Calculated properties

At the HSE06 ΔSCF on r2SCAN+rVV10 geometries level, a surface Al atom (bonded to 3 O, and to O of the adsorbate; 0.4 Å above the adsorbate-free surface's top heavy atom) beside adsorbed atomic O on bare α-Al2O3(0001) (coverage 0.73 per nm²) shows an Al 2p3/2 binding energy shift relative to the substrate peak of 0.36 eV.
At the r2SCAN ΔSCF on r2SCAN+rVV10 geometries level, a surface Al atom (bonded to 3 N, and to Cl of the adsorbate; level with the adsorbate-free surface's top heavy atom) beside intact adsorbed MoO2Cl2 on bare AlN(10-10) (coverage 1.08 per nm²) (remark: its lab check passed, but had no case like this; partly dissociated, with a bond stretched by over 18%; at best metastable, as a reacted form is lower) shows an Al 2p3/2 binding energy shift relative to the substrate peak of 1.28 eV, an initial-state component of the Al 2p3/2 binding energy shift with respect to the substrate line of 1.18 eV and a relaxation contribution to the Al 2p3/2 chemical shift with respect to the substrate peak of 0.10 eV.
According to r2SCAN ΔSCF on r2SCAN+rVV10 geometries, a surface Al atom (bonded to 6 Ni and 4 Al, and to C of the adsorbate; level with the adsorbate-free surface's top heavy atom) beside reacted GaEt3 (split into C4H10Ga (on Al and Ni) and C2H5 (on Al and Ni)) on bare NiAl(110) (coverage 1.08 per nm²) (remark: its lab check passed, but had no case like this; other products may be lower) has an Al 2p3/2 binding energy shift relative to the substrate peak of 0.05 eV, an initial-state component of the Al 2p3/2 binding energy shift with respect to the substrate line of 0.14 eV and a relaxation contribution to the Al 2p3/2 chemical shift with respect to the substrate peak of -0.09 eV.
At the PBEsol ΔSCF on r2SCAN+rVV10 geometries level, a surface Al atom (bonded to 6 Ru and 4 Al, and to Cl of the adsorbate; level with the adsorbate-free surface's top heavy atom) beside reacted BCl3 (split into BCl2 (on Ru) and Cl (on Al and Ru)) on bare RuAl(110) (coverage 1.00 per nm²) (remark: its lab check passed, but had no case like this; other products may be lower) shows an Al 2p3/2 binding energy shift relative to the substrate peak of 0.90 eV.